Simulation summary

* amorphous phase of In-Ga-Zn-O with 1:1:2 cation stoichiometry, Ga atom (bonded to 4 O; 3.73 Å from the defect) (the lower in coupling of 2 such) at an O vacancy with one H 4.8 Å away (charge -1; as H on metal; the missing O was bonded to 1 In and 2 Zn; the metals nearest to the vacant site are In at 1.4 Å, Zn at 2.0 Å, Zn at 2.5 Å, Zn at 3.1 Å and Zn at 3.3 Å): HSE06 on r2SCAN geometries (remark: such values missed their lab check; a learned potential made the glass; metals trap two of the electrons, and in HSE06 such forms are almost never as stable as charge +1) ⁷¹Ga quadrupole coupling constant (C_Q) -19.6 MHz